initially unpassivated ruthenium (10-10) surface with sulfur adsorbed to an areal density of 17.4 atoms/nm², reaction S(g) → S(surface), 0.92 nm² cell | r2SCAN+rVV10 (remark: this method missed its lab check; a rebuilt layer, which a real surface needn't reach; r2SCAN+rVV10's magnetism here may be an artefact) | average reaction energy from zero to this coverage -4.49 eV
initially bare amorphous Al2O3, after adsorbing 2.7 HBr per nm², reaction HBr(g) → HBr(surface, split or whole), 1.11 nm² cell | rev-vdW-DF2//r2SCAN+rVV10 (remark: not checked against measurements; a rebuilt layer, which a real surface needn't reach; one patch of a glass that a learned potential made) | average reaction energy from zero to this coverage -1.83 eV | average reaction energy from 0.9 per nm² to this coverage -1.54 eV
I-adsorbed ZrN(100) (θ = 2.4 I/nm², initially adsorbate-free surface), reaction HI(g) → I(surface) + 1/2 H2(g), 0.84 nm² cell | rev-vdW-DF2//r2SCAN+rVV10 (remark: not checked against measurements) | average reaction energy from zero to this coverage -2.34 eV
4H-SiC(11-20) with 11.2 Cl per nm² adsorbed onto the initially bare surface, reaction 1/2 Cl2(g) → Cl(surface), 1.07 nm² cell | r2SCAN+rVV10 (remark: this method missed its lab check on metals; a rebuilt layer, which a real surface needn't reach) | average reaction energy from zero to this coverage -2.03 eV | average reaction energy from 7.5 per nm² to this coverage -1.24 eV
CoSi2(111) with Si–Co–Si trilayer termination and 16.4 O atoms nm⁻² adsorbed on the initially clean surface, reaction H2O(g) → O(surface) + H2(g), 1.10 nm² cell | r2SCAN+rVV10 (remark: not checked against measurements; a rebuilt layer, which a real surface needn't reach; the slab may be too thin) | average reaction energy from zero to this coverage -1.77 eV
Ge(110), with one H on each top Ge atom, after adsorbing 8.8 H per nm², reaction 1/2 H2(g) → H(surface), 1.36 nm² cell | HSE06//r2SCAN+rVV10 (remark: r2SCAN+rVV10 missed its lab check on metals; a rebuilt layer, which a real surface needn't reach) | average reaction energy from zero to this coverage 0.19 eV
initially bare In0.5Ga0.5As(110), after adsorbing 2.7 Cl per nm², reaction HCl(g) → Cl(surface) + 1/2 H2(g), 1.46 nm² cell | rev-vdW-DF2//r2SCAN+rVV10 (remark: r2SCAN+rVV10 missed its lab check on metals; a rebuilt layer, which a real surface needn't reach; the alloy is an ordered stand-in) | average reaction energy from zero to this coverage -0.97 eV
reconstructed SrO-terminated tetragonal SrTiO3(001) after hydroxylation, with bridging OH on two Sr and lattice OH, in which 1.7 OH per nm² have been replaced by F, reaction OH(surface) + HF(g) → F(surface) + H2O(g), 1.21 nm² cell | rev-vdW-DF2//r2SCAN+rVV10 (remark: not checked against measurements) | average reaction energy from zero to this coverage -0.75 eV | average reaction energy from 0.8 per nm² to this coverage -0.74 eV
initially bare Rh(100), after adsorbing 0.9 S per nm², reaction H2S(g) → S(surface) + H2(g), 1.15 nm² cell | rev-vdW-DF2//r2SCAN+rVV10 (remark: r2SCAN+rVV10 missed its lab check) | average reaction energy from zero to this coverage -2.91 eV
β-Si3N4(10-10) with 4.5 NH2 and 4.5 NH per nm², after replacing 3.0 NH2 per nm² by Br, reaction NH2(surface) + HBr(g) → Br(surface) + NH3(g), 1.32 nm² cell | rev-vdW-DF2//r2SCAN+rVV10 (remark: not checked against measurements) | average reaction energy from zero to this coverage -0.07 eV | average reaction energy from 1.5 per nm² to this coverage 0.02 eV
diamond(100)-(2×1), with one H on each dimer atom, after adsorbing 2.0 O per nm², reaction H2O(g) → O(surface) + H2(g), 1.01 nm² cell | r2SCAN+rVV10 (remark: this method missed its lab check on metals; a rebuilt layer, which a real surface needn't reach) | average reaction energy from zero to this coverage 0.70 eV
GaN(10-10), with one OH on each top Ga and one H on each top N, after replacing 1.0 OH per nm² by F, reaction OH(surface) + HF(g) → F(surface) + H2O(g), 0.99 nm² cell | rev-vdW-DF2//r2SCAN+rVV10 (remark: not checked against measurements) | average reaction energy from zero to this coverage -0.22 eV
initially bare Si0.5Ge0.5(100)-p(2×2) with buckled dimers after adsorption of 8.2 Br per nm², reaction 1/2 Br2(g) → Br(surface), 1.23 nm² cell | HSE06//r2SCAN+rVV10 (remark: r2SCAN+rVV10 missed its lab check on metals; a rebuilt layer, which a real surface needn't reach; one random arrangement of the alloy) | average reaction energy from 6.5 per nm² to this coverage -0.37 eV
initially unpassivated gold (111) surface with oxygen adsorbed to an areal density of 10.3 atoms/nm², reaction 1/2 O2(g) → O(surface), 0.87 nm² cell | rev-vdW-DF2//r2SCAN+rVV10 (remark: r2SCAN+rVV10 missed its lab check; a rebuilt layer, which a real surface needn't reach) | average reaction energy from zero to this coverage -0.17 eV | average reaction energy from 6.9 per nm² to this coverage -0.19 eV
initially bare Ag(111), after adsorbing 20.8 H per nm², reaction H(g) → H(surface), 0.86 nm² cell | rev-vdW-DF2//r2SCAN+rVV10 (remark: r2SCAN+rVV10 missed its lab check; a rebuilt layer, which a real surface needn't reach) | average reaction energy from zero to this coverage -2.07 eV
initially bare W(110), after adsorbing 7.1 Br per nm², reaction HBr(g) → Br(surface) + 1/2 H2(g), 0.85 nm² cell | rev-vdW-DF2//r2SCAN+rVV10 (remark: r2SCAN+rVV10 missed its lab check) | average reaction energy from zero to this coverage -2.01 eV
reconstructed clean C54-TiSi2(001) after adsorption of 0.6 Br per nm², reaction 1/2 Br2(g) → Br(surface), 1.57 nm² cell | RPBE//r2SCAN+rVV10 (remark: not checked against measurements; a rebuilt layer, which a real surface needn't reach) | average reaction energy from zero to this coverage -1.65 eV
initially clean Si(111)-(2×2) adatom–rest-atom surface after adsorption of 7.8 Cl atoms per nm², reaction Cl(g) → Cl(surface), 1.53 nm² cell | HSE06//r2SCAN+rVV10 (remark: r2SCAN+rVV10 missed its lab check on metals; a rebuilt layer, which a real surface needn't reach) | average reaction energy from zero to this coverage -3.84 eV
initially unpassivated iridium (100) surface with nitrogen adsorbed to an areal density of 6.8 atoms/nm², reaction NH3(g) → N(surface) + 3/2 H2(g), 1.18 nm² cell | r2SCAN+rVV10 (remark: this method missed its lab check) | average reaction energy from zero to this coverage 0.73 eV
Br-adsorbed InP(110) (θ = 8.2 Br/nm², initially adsorbate-free surface), reaction Br(g) → Br(surface), 1.47 nm² cell | HSE06//r2SCAN+rVV10 (remark: r2SCAN+rVV10 missed its lab check on metals; a rebuilt layer, which a real surface needn't reach) | average reaction energy from zero to this coverage -2.39 eV
hydroxylated cubic bixbyite Y2O3(111) (initial bridging OH density 3.1 nm⁻²) at an adsorbed HCl coverage of 3.1 nm⁻², reaction HCl(g) → HCl(surface, split or whole), 1.94 nm² cell | HSE06//r2SCAN+rVV10 (remark: not checked against measurements; a rebuilt layer, which a real surface needn't reach) | average reaction energy from zero to this coverage -2.13 eV | average reaction energy from 2.1 per nm² to this coverage -1.83 eV
initially bare rutile SnO2(110), after adsorbing 1.6 H per nm², reaction H(g) → H(surface), 1.29 nm² cell | HSE06//r2SCAN+rVV10 (remark: not checked against measurements; electrons probably enter the slab's conduction band, so it's sensitive to the cell and method; sensitive to the slab's thickness) | average reaction energy from zero to this coverage -3.26 eV
pristine rutile GeO2(110) after substitution of 2 F for each of 8.4 O/nm², reaction O(surface) + F2(g) → 2 F(surface) + 1/2 O2(g), 1.07 nm² cell | rev-vdW-DF2//r2SCAN+rVV10 (remark: not checked against measurements; sensitive to the slab's thickness) | average reaction energy from zero to this coverage -3.79 eV
initially unpassivated cobalt (0001) surface with chlorine adsorbed to an areal density of 19.0 atoms/nm², reaction Cl(g) → Cl(surface), 0.63 nm² cell | RPBE//r2SCAN+rVV10 (remark: r2SCAN+rVV10 missed its lab check; a lower structure may exist; a rebuilt layer, which a real surface needn't reach; its electronic state is in doubt) | average reaction energy from zero to this coverage -2.27 eV
fluorinated anatase TiO2(001) with 4.7 terminal F per nm², after adsorption of 4.7 HF per nm², reaction HF(g) → HF(surface, split or whole), 1.28 nm² cell | RPBE//r2SCAN+rVV10 (remark: not checked against measurements; a rebuilt layer, which a real surface needn't reach) | average reaction energy from zero to this coverage -0.60 eV | average reaction energy from 3.1 per nm² to this coverage -0.64 eV
initially unpassivated palladium (111) surface with fluorine adsorbed to an areal density of 3.8 atoms/nm², reaction F(g) → F(surface), 0.79 nm² cell | rev-vdW-DF2//r2SCAN+rVV10 (remark: r2SCAN+rVV10 missed its lab check; its electronic state is in doubt; r2SCAN+rVV10's magnetism here may be an artefact) | average reaction energy from zero to this coverage -3.32 eV
initially bare α-quartz SiO2(0001), closed by siloxane bridges, after replacing 3.5 O per nm² by S, reaction O(surface) + 1/2 S2(g) → S(surface) + 1/2 O2(g), 1.44 nm² cell | rev-vdW-DF2//r2SCAN+rVV10 (remark: not checked against measurements) | average reaction energy from zero to this coverage 2.87 eV
F-adsorbed GaAs(110) (θ = 22.2 F/nm², initially adsorbate-free surface), reaction 1/2 F2(g) → F(surface), 1.35 nm² cell | r2SCAN+rVV10 (remark: this method missed its lab check on metals; a rebuilt layer, which a real surface needn't reach) | average reaction energy from zero to this coverage -3.43 eV | average reaction energy from 17.7 per nm² to this coverage -3.37 eV
initially bare NbN(100) after substitution of 10.3 N per nm², each by 3 F, reaction N(surface) + 3/2 F2(g) → 3 F(surface) + 1/2 N2(g), 0.78 nm² cell | r2SCAN+rVV10 (remark: not checked against measurements; a rebuilt layer, which a real surface needn't reach; the slab may be too thin) | average reaction energy from zero to this coverage -10.28 eV